Calculated properties

GFN1-xTB (tight binding) run on SnGe11 (Pm), antimony on the germanium site (Sb_Ge) (site 1 of 11), 1 in 44 finished: D(E) averaged from about 0.4 eV below to about 0.4 eV above E_F = 0.159 states/eV per atom